DFT results

Q: What does SCAN give for a two-dimensional structure of MnBiSbSe4?
A: The magnetization M is 0.7 μ_B/atom.